When Pb2ScOsO6 in No. 12 is calculated with r²SCAN, the total magnetic moment per atom is 0.00 μ_B/atom.